DFT-r2SCAN predicts that In₂Ga₂Ge (P4/mbm) has a DOS at EF of 0.37 per eV per atom.